With r²SCAN+rVV10, we obtain for KYGeS3 (space group P21/m) a bulk modulus of 33 GPa.